Computed values

Task: estimate the r2SCAN+D3(BJ)-ATM result for bismuth oxytelluride (I4/mmm, #139).
Answer: formation energy -1.0 eV per atom

Task: estimate the r2SCAN+D3(BJ) result for Ba3SeTe2 (Immm).
Answer: average ε<sub>∞</sub> 5.153 and polarization-averaged long-wavelength refractive index 2.270

Task: estimate the MACE-MPA-0 (machine-learned potential) result for AgSe<sub>3</sub>SrY (Cmcm, #63).
Answer: mean atomic volume 26 Å³ per atom

Task: estimate the r²SCAN result for GaGeMg<sub>2</sub> (R3m, #160).
Answer: density ρ 3.729 g/cm3, nearest-neighbor distance averaged over all atoms 2.675 angstrom, unit-cell parameter a 4.430 angstrom, c-axis length 15.01 angstrom and average of the 7 shortest interatomic distances from the Mg site 2.864 angstrom

Q: What does PET-OMat-S+D3(BJ) (machine-learned potential) give for KInSe2 (I-4m2)?
A: The lowest Γ-point phonon frequency excluding acoustic modes (imaginary reported as negative) is 60.48 cm-1.

Task: estimate the PET-OMAD-S (machine-learned potential) result for ordered AgAl<sub>0.5</sub>Ga<sub>0.5</sub>S<sub>2</sub> (I-4, #82).
Answer: mean atomic volume 21 Å³ per atom

Q: What does HSE give for CSi<sub>3</sub> (P-3m1, #164) (+3% uniaxial strain along [11-20]) (remark: without LO-TO splitting)?
A: The highest optical phonon frequency at Γ is 772 cm-1.

Task: estimate the HSE result for ordered Cd<sub>0.8</sub>Hg<sub>0.2</sub>Se<sub>0.4</sub>Te<sub>0.6</sub> (Imm2, #44).
Answer: lowest Γ-point phonon frequency excluding acoustic modes (imaginary reported as negative) 23.94 cm-1

Task: estimate the DD-PBE0 result for BrHIY (P6<sub>3</sub>mc, #186) (at 2 GPa).
Answer: computed minimum vertical band gap 4.498 eV

Task: estimate the PET-OMat-S+D3(BJ) (machine-learned potential) result for Cu<sub>2</sub>GaO<sub>4</sub>Sc (P-3m1, #164).
Answer: mean atomic volume 12 Å³ per atom

Task: estimate the rVV10 result for Bi<sub>2</sub>GeSTe<sub>3</sub> (R3m, #160).
Answer: formation energy -0.3 eV per atom

Task: estimate the DFT-LDA result for CaLaCdCu (F-43m).
Answer: elastic modulus C<sub>44</sub> 25.43 GPa, ν (Hill average) 0.326, longitudinal acoustic velocity (polycrystalline average) 3.709 km/s, polycrystalline transverse sound velocity 1.885 km/s and Debye temperature (elastic) 217.7 K

Q: What does TASK give for Be<sub>4</sub>S<sub>2</sub>Se<sub>3</sub>Zn (Imm2, #44)?
A: The electron effective mass m* is 0.44 m0.

Q: What does SCAN give for MgLaZn2Ge2 (P-3m1)?
A: The mean density of states in a window of roughly ±0.2 eV centred on E<sub>F</sub> is 0.305 states/eV per atom.

Q: What does GGA-PBEsol give for ordered Na<sub>0.5</sub>K<sub>0.5</sub>In<sub>0.5</sub>Ga<sub>0.5</sub>F<sub>3</sub> (F-43m, #216) (+3% shear strain between [001] and [110])?
A: The computed minimum vertical band gap is 4.039 eV.

Q: What does GGA-PBEsol give for Li2InCl3 (Immm)?
A: The average ε<sub>∞</sub> is 3.984, the polarization-averaged long-wavelength refractive index is 1.996 and the lowest Γ-point phonon frequency excluding acoustic modes (imaginary reported as negative) is 37.90 cm-1.